First-principles data

| formula | system | method | remark | E_rel w.r.t. monoclinic P21/c bulk and H2O(g) at 0 K [meV per cation] |
|---|---|---|---|---|
| T-phase (P42/nmc) Hf0.5Zr0.5O2 (001) film with 2 layers of metal ions and vacuum on both sides | 3.6 x 3.6 x 5.2 Å reference cell for hkl, interleaved Hf and Zr planes, top and bottom surfaces each with 2 H2O adsorbed per 26 Å² cell | r2SCAN on r2SCAN+rVV10 geometries | not checked against measurements; it may have no barrier to the lower form; only metastable | 100.5 |